We ran r2SCAN+U+rVV10 on Cu2Ti5O12 [P2/c, No. 13] and found that its crystal density is 4.40 g/cm^3 and its E_compound − E_competing phases is 64 meV atom⁻¹.

When BaFe4B4 [P4_2/n, No. 86] is calculated with PBEsol, with faces that a learned potential relaxed and DFT didn't, the E_form of a 5 nm particle from MLFF-relaxed slabs not re-relaxed in DFT is -0.064 eV per atom.